DFT results

Ta4Nb3WIr2 (space group Amm2) was studied in r²SCAN, where its enthalpy of formation equals -0.3 eV/atom.

Within r2SCAN+D3(BJ), V8O (space group P42/mnm) is found to have an enthalpy of formation of -0.6 eV/atom.

Within r²SCAN, FePdPt3 (space group Cm) is found to have an enthalpy of formation of -0.2 eV/atom.

GaAlSe3 (space group Cc) was studied in PBEsol+D3(BJ) (remark: doubtful: it includes the strain energy of another functional's geometry), where its enthalpy of formation equals -0.6 eV/atom.

Within MACE-MPA-0 (machine-learned potential), PtAuAg2 (space group P-6m2) is found to have an enthalpy of formation of 0.0 eV/atom.

Tl2Cu2SnSe4 (space group Fmm2) was studied in GGA-PBEsol, where its enthalpy of formation equals -0.3 eV/atom.

Within HSE06, Cr8Ru (space group I4/mmm) (remark: doubtful: it includes the strain energy of another functional's geometry) is found to have an enthalpy of formation of 1.0 eV/atom.

MgCd3Se2Te2 (space group Cm) was studied in GGA-PBEsol, where its enthalpy of formation equals -0.6 eV/atom.